Simulation summary

r²SCAN+rVV10 run on cubic YMg (100) on polar orthorhombic ZrO2 (110) (remark: this method failed a lab check: work of separation) finished: interfacial work of separation = 2.56 J m-2
r²SCAN+rVV10 run on cubic Ar (111) on hexagonal GaN (0001)A, fit 2 finished: interfacial work of separation = 0.164 J m-2, shortest interatomic distance across the interface = 3.03 Å, interface dipole potential = -0.651 eV
r²SCAN+rVV10 run on chalcopyrite CuBS2 (103) on tetragonal SnO2 (101) finished: interfacial work of separation = 0.793 J m-2, shortest interatomic distance across the interface = 1.91 Å, interface dipole potential = -0.783 eV
r²SCAN+rVV10 run on cubic BaMoO3 (110) on monoclinic BiScO3 (010) (remark: this method failed a lab check: work of separation) finished: interfacial work of separation = 2.67 J m-2
r²SCAN+rVV10 run on Mo (110)/BaO (001) (remark: this method failed a lab check: a work of adhesion's change between two substrates) finished: interfacial work of separation = 1.23 J m-2, work of adhesion (lesser of the work of separation and twice the metal surface energy) = 1.23 J m-2, angle of contact = 130 °
r²SCAN+rVV10 run on Al (111)/KBr (110) (remark: this method failed a lab check: a work of adhesion's change between two substrates) finished: interfacial work of separation = 0.310 J m-2, work of adhesion (lesser of the work of separation and twice the metal surface energy) = 0.312 J m-2, angle of contact = 134 °
r²SCAN+rVV10 run on trigonal SrMg2Sb2 (0001) on hexagonal CdS (10-10) finished: interfacial work of separation = 0.798 J m-2, shortest interatomic distance across the interface = 2.46 Å, interface dipole potential = -1.45 eV
r²SCAN+rVV10 run on monoclinic MoO2 (010) on tetragonal Hf2Ge (112) finished: interfacial work of separation = 3.46 J m-2, shortest interatomic distance across the interface = 1.98 Å, V_CPD = 2.55 eV